{"compound": "the reactant complex of the gas-phase ligand exchange Al(C2H5)2(CH3) + Zn(C2H5)2 → Al(C2H5)3 + Zn(C2H5)(CH3)", "system": "singlet", "method": "ωB97X-D3(BJ)", "Zn–C separation for the bond created by the reaction [Å]": 2.74, "Zn-C Mayer bond order (bond formed by the reaction)": 0.09}